DFT results

Cu2HgSnS2Te2 [#42] by PBEsol → formation energy -0.18 eV/atom
BaMgPH [#129] by SevenNet-0 (machine-learned potential) → formation energy -0.82 eV/atom
Cu2SiSe3 [#9] by rVV10 (remark: doubtful: it includes the strain energy of another functional's geometry) → formation energy -0.23 eV/atom
barium indium aluminum oxide BaInAlO4 [#107] by vdW-DF-cx → formation energy -2.57 eV/atom